Simulation summary

Crystal	Symmetry	Case	Functional	Remark	Result
β-N$_{4}$Si$_{3}$	P6$_{3}$/m, #176	B-for-Si substitution neighboring the N vacancy, on the N site with 3 Si neighbours at a mean 1.73 Å, net spin 0 μB at charge +2 and 1 μB at charge +1	r²SCAN	one charge is never the lowest (negative U); such values missed their lab check	emission bandwidth at 0 K for electron capture by a center of charge +2 0.62 eV
sapphire (Al$_{2}$O$_{3}$)	-	W-for-Al substitution, net spin 0 μB at charge +3 and 1 μB at charge +2	HSE06	a lower state was found; such values missed their lab check	emission bandwidth at 0 K for hole capture by a center of charge +2 0.73 eV
monoclinic O$_{2}$Zr	P2$_{1}$/c, #14	Pt-for-Zr substitution, net spin 1 μB at charge -3 and 0 μB at charge -4, in a metastable form at charge -3	HISS	it has rearranged away from the named sites; one charge is never the lowest (negative U); the host also self-traps holes; such values missed their lab check	emission bandwidth at 0 K for hole capture by a center of charge -4 0.44 eV
monoclinic HfO$_{2}$	P2$_{1}$/c, #14	C-for-O substitution neighboring the O vacancy, on the O site with 4 Hf neighbours at a mean 2.20 Å and the O site with 3 Hf neighbours at a mean 2.08 Å, net spin 0 μB at charge +2 and 1 μB at charge +1, in a metastable form at charge +1	r²SCAN	it has rearranged away from the named sites; one charge is never the lowest (negative U); one vibration describes it poorly; the host also self-traps holes; such values missed their lab check	emission bandwidth at 0 K for hole capture by a center of charge +1 0.48 eV
h-BN	-	N vacancy, net spin 1 μB at charge 0 and 0 μB at charge -1	HISS	such values missed their lab check	emission bandwidth at 0 K for electron capture by a center of charge 0 0.46 eV; emission bandwidth at 0 K for hole capture by a center of charge -1 0.56 eV
α-quartz SiO2	P3221	Al on Si's site next to As on Si's site, net spin 0 μB at charge 0 and 1 μB at charge -1	DD-r2SCAN	one charge is never the lowest (negative U); such values missed their lab check	emission bandwidth at 0 K for hole capture by a center of charge -1 0.77 eV
AlN	-	Pd-for-Al substitution, net spin 2 μB at charge -1 and 1 μB at charge -2	HISS	such values missed their lab check	emission bandwidth at 0 K for electron capture by a center of charge -1 0.51 eV; emission bandwidth at 0 K for hole capture by a center of charge -2 0.51 eV
GaInO$_{4}$Zn	P2/m, #10	Sn-for-Ga substitution neighboring the Ga vacancy, with its cations ordered, net spin 2 μB at charge 0 and 1 μB at charge -1	DD-r2SCAN	one charge is never the lowest (negative U); the spin is unsure; such values missed their lab check	emission bandwidth at 0 K for electron capture by a center of charge 0 0.51 eV; emission bandwidth at 0 K for hole capture by a center of charge -1 0.39 eV
HfO$_{4}$Zr	Pc, #7	Si-for-Hf substitution, net spin 0 μB at charge 0 and 1 μB at charge -1, in a metastable form at charge 0	HISS	one vibration describes it poorly; the host also self-traps holes; such values missed their lab check	emission bandwidth at 0 K for hole capture by a center of charge -1 0.46 eV
rutile (O$_{2}$Ti)	-	Cu-for-Ti substitution, net spin 2 μB at charge -1 and 1 μB at charge -2	HISS	depends on the cell's size; such values missed their lab check	emission bandwidth at 0 K for electron capture by a center of charge -1 0.52 eV
4H-SiC	P63mc	Sc on Si's site next to a vacancy of Si, on the quasi-cubic site of Si and the quasi-cubic site of Si, net spin 1 μB at charge 0 and 2 μB at charge -1	r²SCAN	the same atoms are lower as another defect; the spin is unsure; may be a broken-symmetry spin state; such values missed their lab check	emission bandwidth at 0 K for electron capture by a center of charge 0 0.34 eV
β-Ga$_{2}$O$_{3}$	C2/m, #12	Na-for-Ga substitution, on the Ga site with 6 O neighbours at a mean 2.00 Å, net spin 1 μB at charge -1 and 0 μB at charge -2	r²SCAN	such values missed their lab check	emission bandwidth at 0 K for electron capture by a center of charge -1 0.43 eV